Calculated properties

| Compound | Symmetry | System | Method | Remark | Result |
|---|---|---|---|---|---|
| Co | P6_3/mmc | under a constant hydrostatic pressure of 8 GPa, in tension along [0001], other stresses relaxed, stress and strain counted from the hydrostatic state | PBEsol | - | ΔH at tensile strain ε = 1% 1.5 meV atom⁻¹; ΔH at tensile strain ε = 2.5% 8.7 meV atom⁻¹; ΔH at tensile strain ε = 5% 32.7 meV atom⁻¹; ΔH at tensile strain ε = 7.5% 69.1 meV atom⁻¹; ΔH at tensile strain ε = 10% 115.7 meV atom⁻¹ |
| Al3Sc | Pm-3m | L12 structure, under a constant hydrostatic pressure of 8 GPa, in tension along [100], other stresses relaxed, stress and strain counted from the hydrostatic state | r2SCAN | past the first instability in r2SCAN | ΔH at tensile strain ε = 32.5% 594.1 meV atom⁻¹; ΔH at tensile strain ε = 35% 653.9 meV atom⁻¹; ΔH at tensile strain ε = 37.5% 713.0 meV atom⁻¹; ΔH at tensile strain ε = 40% 771.8 meV atom⁻¹; ΔH at tensile strain ε = 42.5% 830.2 meV atom⁻¹; ΔH at tensile strain ε = 45% 888.6 meV atom⁻¹ |
| AlNi | Pm-3m | under a constant hydrostatic tension of 2 GPa, in tension along [100], other stresses relaxed, stress and strain counted from the hydrostatic state | r2SCAN | - | ΔH at tensile strain ε = 15% 54.7 meV atom⁻¹; ΔH at tensile strain ε = 17.5% 70.4 meV atom⁻¹; ΔH at tensile strain ε = 20% 87.6 meV atom⁻¹; ΔH at tensile strain ε = 22.5% 106.5 meV atom⁻¹; ΔH at tensile strain ε = 25% 127.1 meV atom⁻¹; ΔH at tensile strain ε = 27.5% 150.6 meV atom⁻¹ |